Calculated properties

According to CCSD(T)//ωB97X-D3(BJ), the gas-phase dissociative ionization e⁻ + HfF(OH)3 → Hf(OH)3⁺ + F + 2 e⁻ (remark: not checked against measurements) has a reaction threshold energy from thermochemistry at 0 K of 13.38 eV.
According to ωB97M-V//ωB97X-D3(BJ), the gas-phase dissociative electron attachment e⁻ + Mg(tBu)Cl → MgCl⁻ + tBu (remark: not checked against measurements) has a reaction threshold energy from thermochemistry at 0 K of 0.48 eV.
According to HSE06 ΔSCF, an O atom (bonded to 2 Si at 1.63 Å with an angle of 162°; 0.9 Å into the Si from the interface) in a stack of nitrided SiO₂ on (001) silicon (remark: atoms' shifts narrowly missed their lab check; one small model of the interface; includes this model's interface dipole) has an O 1s CLS vs. mean BE inside a-SiO₂ of -1.20 eV.
According to r²SCAN on r²SCAN+rVV10 geometries, a C atom (bonded to 2 H, C and Al; C-C 1.53 Å, C-Al 1.99 Å; one of 2 alike) of intact adsorbed AlEt3 on bare Si(100), with buckled dimers (p(2×2)) (coverage 0.85 per nm²) (remark: at best metastable, as a reacted form is lower) has an atoms-in-molecules (AIM) charge on C in the ground state of -0.57 e, a QTAIM charge of C in the presence of the core hole, including the hole's charge of -1.27 e, a core-hole-induced increase in the adsorbate's Bader electron count (overestimates CT) of 0.19 and a spread of the C 1s initial-state shifts across like atoms (highest minus lowest) of 0.32 eV.